Calculated properties

r2SCAN run on Sr₃GaO₂ (space group Pnma) finished: energy of formation = -1.95 eV per atom
r2SCAN run on Ge2WO5 (space group Cc) finished: energy of formation = -1.76 eV per atom
r²SCAN+U run on Mn₁₃O₁₆(PO₄)₂ (space group I4̄c2) finished: bulk modulus = 170 GPa
r2SCAN run on MgB₁₂H₉ (space group C2/m) finished: energy of formation = -0.26 eV per atom